Simulation summary

Task: estimate the HSE06 on r2SCAN geometries result for an In atom (bonded to 5 O at 2.08 to 2.22 Å) in low-density a-InGaZnO₄ (ρ = 4.75 g/cm³) (defect-free quenched configuration #4) (remark: such values missed their lab check, which had only other elements; a learned potential made the glass).
Answer: ¹¹⁵In NQCC (C_Q) -284 MHz